{"compound": "boundary diffusion of B along the Σ13 (431)[-111] symmetric tilt GB in body-centered cubic W", "method": "GGA-PBEsol", "remark": "the same calculation in r2SCAN missed its lab check", "interstitial B migration energy along [-111] [eV]": 0.95, "interstitial B migration energy along [2-57] [eV]": 3.09}